Computed values

Calculations on CsBa2SnS4Cl (#140) with HSE06 yield a theoretical least direct gap of 3.44 eV.
With r2SCAN+D4, we obtain for (HF)3(NF3) (#148) a theoretical least direct gap of 7.82 eV.
With HSE06, we obtain for LaBr4O2(ClO2) (#7) a theoretical least direct gap of 2.78 eV.
With r²SCAN, we obtain for ordered Ba0.5Ca0.5Nb2O4 (#13) a theoretical least direct gap of 0.94 eV.